Computed values

orthorhombic ruthenium diboride, (100) slab, slab thickness = 14.3 Å by GAM (remark: doubtful: it includes the strain energy of another functional's geometry) => specific surface energy 2.72 J/m^2